Calculated properties

rhombohedral AlLaO3, missing O atom neighboring a substitutional Ca impurity at the La site (v(O)–Ca(La)), lowest formation energy configuration for each q by DD-r²SCAN (remark: rough, as the host's stress is far from linear; the supercell may bias an open shell's anisotropy; not checked against measurements) -> slope of the formation energy with tensile biaxial strain in the (001) plane (charge 0) 63 meV/%, slope of the formation energy with tensile strain under uniaxial stress along [100] (charge 0, minimum over orientations) -10 meV/%, slope of the formation energy with tensile strain under uniaxial stress along [100] (charge 0, maximum over orientations) 27 meV/%
MgO (Fm-3m), missing Mg atom neighboring a substitutional Al impurity at the Mg site (v(Mg)–Al(Mg)), lowest formation energy configuration for each q by HSE06 (remark: the supercell may bias an open shell's anisotropy; not checked against measurements) -> slope of the formation energy with tensile biaxial strain in the (001) plane (charge +1, Fermi level at the valence band top, minimum over orientations) 2 meV/%, slope of the formation energy with tensile biaxial strain in the (001) plane (charge +1, Fermi level at the valence band top, maximum over orientations) 41 meV/%, slope of the formation energy with tensile strain under uniaxial stress along [110] (charge +1, Fermi level at the valence band top, minimum over orientations) -11 meV/%, slope of the formation energy with tensile strain under uniaxial stress along [110] (charge +1, Fermi level at the valence band top, maximum over orientations) 20 meV/%
β-Ga2O3 (C2/m), Sn on Ga's site next to Zn on Ga's site, in its lowest form at each charge by HSE06 (remark: the pair may not be bound; the supercell may bias an open shell's anisotropy; not checked against measurements) -> slope of the formation energy with tensile biaxial strain in the (001) plane (charge +2, Fermi level at the valence band top) -234 meV/%, slope of the formation energy with tensile strain under uniaxial stress along [100] (charge +2, Fermi level at the valence band top) -64 meV/%
baddeleyite (ZrO2), substitutional Sc impurity at the Zr site neighboring a substitutional Nb impurity at the Zr site (Sc(Zr)–Nb(Zr)), lowest formation energy configuration for each q by HSE06 (remark: the supercell may bias an open shell's anisotropy; not checked against measurements) -> slope of the formation energy with tensile biaxial strain in the (001) plane (charge -1, Fermi level at the valence band top) 9 meV/%, slope of the formation energy with tensile strain under uniaxial stress along [100] (charge -1, Fermi level at the valence band top) -22 meV/%